HSE06-D3(BJ)//r2SCAN+rVV10 with a CCSD(T) cluster correction gives the reaction O-As(NMe2)2* + H2O → O-As(NMe2)(OH)* + HNMe2 (co-reactant's ligand exchange; following O-H* + As(NMe2)3 → O-As(NMe2)2* + HNMe2; the grafted As is bonded to one O of the surface) on α-cristobalite SiO2(101) slab with 4.9 single Si–OH groups per square nanometer of surface (1.63 nm² cell) (remark: not checked against measurements; includes a rearrangement after desorption) a desorption energy of the gaseous product of -0.38 eV.
RPBE//r2SCAN+rVV10 predicts that the etch step (*N)2(*NH)SiCl + H2O(g) → (*N)2(*NH)Si(OH) + HCl(g) (H2O replacing Cl) on NH2/NH-terminated β-Si3N4(0001) (6.0 NH2/nm², 6.0 NH/nm²) (1.50 nm² cell) (remark: not checked against measurements; a better way to the gas may need less) has a desorption energy of the gaseous product of -0.19 eV.
RPBE//r2SCAN+rVV10 gives the etch step *TaBr + *Br → TaBr2(g) (the Ta is an adatom, and takes Br from the terrace) on Ta(110) with 3.3×10¹⁴ Br/cm² on its terrace (1.23 nm² cell) (remark: not checked against measurements; the open-shell product is less sure) a desorption energy of the gaseous product of 3.74 eV and a desorption energy of the gaseous product (from its lowest adsorbed form found) of 4.44 eV.